According to optB88-vdW, a two-dimensional crystal of GeSe (-0.8% uniaxial strain in its plane, at right angles to a shortest lattice vector) has a uniaxial stress, positive in tension of -0.273 N/m. According to LDA, a sheet of NiSnO2Cl2 (+1.5% uniaxial strain along a shortest lattice vector, other dimensions held) (remark: doubtful) has a uniaxial stress, positive in tension of 1.796 N/m.